Computed values

According to BEEF-vdW, orthorhombic Ru2CuAl3 (Amm2, orthorhombic) has a density of states within about 0.2 eV of the Fermi level of 0.482 states/eV per atom.
At the r2SCAN level, Zr2Sb (P4/nmm) shows a volume of 22.6 Å³/atom.